| Compound | Space group | Case | Method | Remark | Result | experiment |
|---|---|---|---|---|---|---|
| ordered Hf₀.₅Ti₀.₅SeTe | Pm, monoclinic | free-standing 2D crystal, 1 layer thick | r²SCAN+D3(BJ) | - | density of states N(E) averaged over approximately EF ± 0.2 eV 0.281 states/eV per atom | - |
| LaFeSi | P4/nmm, tetragonal | neutral silicon vacancy, simulation box of 24 atoms | GGA-PBE | - | density of states N(E) averaged over approximately EF ± 0.4 eV 1.028 states/eV per atom | - |
| 2H-copper indium oxide | - | neutral copper self-interstitial, simulation box of 32 atoms | r²SCAN | - | calculated widest gap in the density of states around EF 0.317 eV; calculated HOMO-LUMO energy gap ΔEHL 0.000 eV | - |
| chalcopyrite CuGaSe2 | I-42d | (110) surface, 8.0 Å film | DFT-LDA | doubtful: it includes the strain energy of another functional's geometry | surface formation energy 0.57 J/m^2 | - |
| Ga₆TeS₅ | - | free-standing 2D crystal | GGA-PBE | - | mean nearest-neighbor separation 2.404 Å; thickness excluding van der Waals radii 5.001 Å; a 6.442 Å; avg. distance from S to its 3 NNs 2.382 Å; avg. distance from Te to its 3 NNs 2.655 Å | - |
| ordered Zr₀.₅Ti₀.₅N | R3̄m, rhombohedral | neutral interstitial oxygen atom, simulation box of 28 atoms | GGA-PBE | - | largest displacement magnitude among host-lattice atoms 0.299 Å | - |
| CdSnSiGeO₇ | P1, triclinic | - | HSE03 | doubtful: it includes the strain energy of another functional's geometry | excess enthalpy over a mechanical mixture of C2 CdSnGe₂O₇ and C2 CdSnSi₂O₇ 1.565 meV/atom | - |
| SiO2 | P6222 | - | HSE | - | calculated bandgap 7.51 eV | SiO2 (quartz, P3121): band gap = 9.0 eV (approximate) |
| MgCd3Zn2Te6 | P3m1 | neutral Te vacancy (site 4 of 6), 36-atom cell, from the pure elements | PET-OMat-S (machine-learned potential) | - | energy of formation 2.58 eV | - |
| AgAl(112̄0) slab | R3̄m, rhombohedral | 8.9 Å thick film | PET-OMat-S (machine-learned potential) | - | surface formation energy 0.83 J/m^2 | - |
| In₃NPAs | P3m1, trigonal | - | GGA-PBE | - | calculated HOMO-LUMO energy gap ΔEHL 0.000 eV | - |
| InGaSSe | R3m | - | PBE+D3(BJ) | - | a 3.819 Å; c 23.98 Å | - |
| PtAu | P-6m2 | (11-20) surface, 8.3 Å film | GGA-PBEsol | doubtful | density of states N(E) averaged over approximately EF ± 0.2 eV 0.820 states/eV per atom | - |
| perovskite cadmium metastannate | - | - | GGA-PBE | - | mean atomic volume 12.5 A^3/atom | - |
| In₂AlGa₃N₆ | P1, triclinic | - | PBE0@PBE | - | calculated bandgap 3.15 eV | - |
| RuNi | R3̄m, rhombohedral | platinum substituting for nickel, -0.8% (0001) biaxial strain ({111} of the parent cubic lattice), 6.25% Pt-doped | DFT-LDA | - | density of states N(E) averaged over approximately EF ± 0.4 eV 1.327 states/eV per atom | - |
| Mo₂Fe | Fmmm, orthorhombic | - | SevenNet-0 (machine-learned potential) | - | mean atomic volume 14.3 A^3/atom | - |
| ordered Si₂Sn₀.₅Ge₀.₅C | Pm, monoclinic | - | GGA-PBE | - | avg. distance from Ge to its 3 NNs 2.097 Å; avg. distance from Sn to its 3 NNs 2.234 Å | - |
| TeSe(100) slab | C2, monoclinic | 22.3 Å thick film | HSE06@PBE | - | IP 5.30 eV | - |
| TiMoN2 | P-6m2 | (11-20) surface, 5.7 Å film | GGA-PBEsol | - | work function 4.04 eV | - |
| W₆Mo | P1̄, triclinic | - | PET-OMat-S (machine-learned potential) | - | mean atomic volume 16.1 A^3/atom | - |
| LaPt₂Si₂ | P4/nmm, tetragonal | - | GGA-PBEsol | - | density of states N(E) averaged over approximately EF ± 0.4 eV 0.499 states/eV per atom | - |
| SnBiSbTe₄ | R3m, rhombohedral | - | r²SCAN+rVV10 | - | calculated minimum direct band gap 0.400 eV | - |
| YF3 | Pm-3m | - | GGA-PBE | - | a 4.376 Å | - |